Formula	Space group	System	Functional	Remark	Result
AgCu2AsO4	Pmn21	-	DFT (r2SCAN)	-	calculated band gap 0.00 eV
CuLu3Sb2Te2	P-4m2	-	hybrid DFT (HSE06)	-	volume 36.4 Å³ per atom
ordered Sn1.5Ge0.5C	I-4m2	-	DFT (r2SCAN)	-	volume 19.7 Å³ per atom
Ti3Ru	Fm-3m	-	SCAN	-	magnetic moment 0.73 μB per atom
MoIr2Al	P4/mmm	-	WC	-	density of states within about 0.2 eV of the Fermi level 0.313 states/eV per atom; mean Fermi velocity 6.650 10⁵ m/s
B7NP6	I-4m2	-	hybrid DFT (HSE06)	-	volume 10.7 Å³ per atom
Cs2HSeI	P21/m	-	DFT (LDA)	-	electron effective mass 0.34 electron masses
ordered Ga0.75Al0.25P0.25As0.75	R3m	at a pressure of 2 GPa	GFN1-xTB (tight binding)	without LO-TO splitting	highest zone-center phonon 357 cm⁻¹
Ba2MgAl2As4	C2/m	-	DFT (r2SCAN)	-	transverse speed of sound in a polycrystal 2.442 km/s; elastic Debye temperature 273.8 K
BiGaO3	R3c	-	DFT (PBEsol)	-	volume 12.0 Å³ per atom
ScZn2SbO6	R3	+3.6% uniaxial strain along [0001]	DFT (r2SCAN)	-	energy relative to the unstrained cell 9.099 meV/atom; uniaxial stress, positive in tension 7.367 GPa
Ba2Pd3	Immm	lattice fixed to that of Sr2Pd3	DFT (PBEsol)	without LO-TO splitting	highest zone-center phonon 197 cm⁻¹